{"formula": "InAl3As4", "sg": "Amm2", "xc": "PET-OMAD-S+D3(BJ) (machine-learned potential)", "average volume per atom [A^3/atom]": 23.4}